DFT results

| Compound | Symmetry | Functional | Remark | Maximum local moment m_max [μB] | Saturation magnetic polarisation Js [T] | Magnetic energy difference ΔE = E_other − EFM (lowest-energy other order) [meV per magnetic atom] |
|---|---|---|---|---|---|---|
| CsMn2GaO6 | Cmcm | r²SCAN+U | the magnetic order is undecided | 2.69 | 0.45 | 0.0 |